DFT results

Q: What does hybrid DFT (HSE06) give for AgZn2InO4 (space group I-42m) (-1% uniaxial strain along [110])?
A: The volume is 14 Å³/atom.

Q: What does r²SCAN+SOC give for tetragonal La2Zn2PSbO2 (space group P4mm, no. 99) (+1.5% uniaxial strain along [100])?
A: The volume is 20 Å³/atom.

Q: What does DFT (r2SCAN) give for orthorhombic Hf3ZrTi2Au3Cu3 (space group Cmm2, no. 35)?
A: The volume is 17 Å³/atom.

Task: estimate the PET-MAD-S 1.6 (machine-learned potential) result for tetragonal Ba2RuRhGe2 (space group P-4m2, no. 115).
Answer: volume 26 Å³/atom